Task: estimate the DFT-r2SCAN result for the point defect Ge_{In} (site 1 of 4) in In4Ga3Sb7 [Cm] (substitution level 1/12).
Answer: lattice constant a 7.815 Å, lattice constant b 4.516 Å, lattice constant c 25.82 Å, mean distance from the doped site to its 4 nearest neighbours 2.698 Å and change in volume per atom -0.459 %

Task: estimate the DFT-PBEsol result for Sc substituting for Ti in L12 TiCo3 [Pm-3m] (1 in 8) (remark: doubtful: the cells may be in different spin or electronic states, so their differences needn't come from the stated change).
Answer: lattice constant a 3.563 Å and change in volume per atom 2.993 %

Task: estimate the DFT-r2SCAN result for PtPd4Cu3 [Pmma].
Answer: lattice constant a 8.851 Å, lattice constant b 5.384 Å and lattice constant c 4.639 Å

Q: What does DFT-r2SCAN give for the point defect La_{Sc} in ScTaAl4 [F-43m] (substitution level 1/4)?
A: The lattice constant a is 7.439 Å, the mean distance from the doped site to its 16 nearest neighbours is 3.186 Å and the change in volume per atom is 3.656 %.

Q: What does DFT-r2SCAN give for Mg2La3Au3Sn [Amm2]?
A: The lattice constant a is 4.360 Å, the lattice constant b is 13.26 Å and the lattice constant c is 7.889 Å.

Q: What does DFT-HSE06 give for MgCd2SSe2 [Cmc21]?
A: The lattice constant a is 12.75 Å, the lattice constant b is 7.330 Å, the lattice constant c is 6.882 Å, the density is 4.536 g/cm³, the mean distance to the nearest neighbour is 2.530 Å and the shortest distance between two atoms is 2.453 Å.

Task: estimate the DFT-r2SCAN result for the point defect Bi_{Te} (site 5 of 5) in Zn8Se3Te5 [Cm] (5% Bi substitution).
Answer: lattice constant a 28.64 Å, lattice constant b 4.171 Å, lattice constant c 7.314 Å, mean distance from the doped site to its 4 nearest neighbours 2.653 Å and change in volume per atom 0.157 %

Task: estimate the DFT-r2SCAN result for the point defect Mg_{Zn} (site 3 of 3) in Sr5Zn6 [C2/m] (substitution level 1/18).
Answer: lattice constant a 4.582 Å, lattice constant b 31.84 Å, lattice constant c 4.547 Å, mean distance from the doped site to its 3 nearest neighbours 2.751 Å and change in volume per atom 1.420 %

Q: What does DFT-r2SCAN give for RbNaTeBr6 [P312]?
A: The lattice constant a is 7.386 Å and the lattice constant c is 7.415 Å.

Task: estimate the DFT-r2SCAN result for C15 ZrMo2.
Answer: lattice constant a 7.598 Å
In the lab, ZrMo2 (Fd-3m) shows a = 7.598 Å (Laves).

Task: estimate the DFT-PBEsol result for the point defect Cr_{Fe} (site 3 of 3) in ScFe12 [I4/mmm] (substitution level 1/24) (remark: doubtful).
Answer: lattice constant a 8.115 Å, lattice constant c 4.596 Å, mean distance from the doped site to its 10 nearest neighbours 2.449 Å and change in volume per atom 0.612 %

Task: estimate the DFT-r2SCAN result for the point defect S_{N} (next to 3 Al and 1 Ga) in GaAl3N2P2 [Cm] (substitution level 1/8).
Answer: lattice constant a 13.14 Å, lattice constant b 3.525 Å, lattice constant c 6.093 Å, mean distance from the doped site to its 4 nearest neighbours 2.420 Å and change in volume per atom 4.202 %

Q: What does DFT-r2SCAN give for Ta4FePt [P4/mcc]?
A: The lattice constant a is 6.207 Å, the lattice constant c is 5.144 Å, the density is 16.33 g/cm³, the mean distance to the nearest neighbour is 2.569 Å and the shortest distance between two atoms is 2.569 Å.

Q: What does DFT-r2SCAN give for the point defect Sn_{Sb} in SrBeSbH [P3m1] (substitution level 1/9)?
A: The lattice constant a is 4.258 Å, the lattice constant c is 4.889 Å, the mean distance from the doped site to its 3 nearest neighbours is 2.522 Å and the change in volume per atom is 0.108 %.

Task: estimate the DFT-r2SCAN result for VNb2TaC4 [P4/mmm].
Answer: lattice constant a 4.413 Å and lattice constant c 4.411 Å

Q: What does DFT-r2SCAN give for CsRbLi2Se2 [P4mm]?
A: The lattice constant a is 4.643 Å and the lattice constant c is 7.808 Å.

Task: estimate the DFT-r2SCAN result for Mo2Cr3Fe [R-3m].
Answer: lattice constant a 4.691 Å and lattice constant c 11.89 Å

Task: estimate the DFT-PBEsol result for the point defect Sb_{S} in CsSnTe2S [P-1] (substitution level 1/6).
Answer: lattice constant a 7.253 Å, lattice constant b 8.392 Å, lattice constant c 7.990 Å, mean distance from the doped site to its 2 nearest neighbours 2.836 Å and change in volume per atom 2.752 %

Q: What does DFT-HSE06 give for the point defect Sb_{Mg} in Mg2CdS2Se [Cmc21] (substitution level 1/12)?
A: The lattice constant a is 12.48 Å, the lattice constant b is 7.168 Å, the lattice constant c is 6.744 Å, the mean distance from the doped site to its 4 nearest neighbours is 2.794 Å and the change in volume per atom is 1.847 %.

Task: estimate the DFT-r2SCAN result for the point defect Lu_{Nb} in NbS [P3m1] (substitution level 1/18).
Answer: lattice constant a 3.313 Å, lattice constant c 3.323 Å, mean distance from the doped site to its 6 nearest neighbours 2.579 Å and change in volume per atom 1.282 %

Q: What does DFT-r2SCAN give for CsCrSe2 [R-3m]?
A: The lattice constant a is 3.896 Å and the lattice constant c is 24.13 Å.

Q: What does DFT-r2SCAN give for CoNi2Zn [R-3m]?
A: The lattice constant a is 2.513 Å, the lattice constant c is 24.46 Å, the density is 9.000 g/cm³, the mean distance to the nearest neighbour is 2.473 Å and the shortest distance between two atoms is 2.459 Å.

Q: What does DFT-r2SCAN give for Cd substituting for Ge in stannite Cu2HgGeS4 [I-42m] (1 in 4)?
A: The lattice constant a is 5.502 Å, the lattice constant c is 10.70 Å, the mean distance from the doped site to its 4 nearest neighbours is 2.481 Å and the change in volume per atom is 1.816 %.

Q: What does DFT-r2SCAN give for Cu substituting for Ag in Mg2AgInSe4 [Cm] (1 in 4)?
A: The lattice constant a is 15.47 Å, the lattice constant b is 4.243 Å, the lattice constant c is 7.340 Å, the mean distance from the doped site to its 4 nearest neighbours is 2.451 Å and the change in volume per atom is -1.628 %.